{"formula": "diamond-cubic Ge", "case": "H-Ga pair (H_i–Ga_Ge), at the measured lattice, charge 0, Cs but nearly C3v symmetry", "xc": "DFT-PBEsol", "defect bond length d_H-Ge from a single-k-point calculation in the 64-site supercell [angstrom]": 1.609}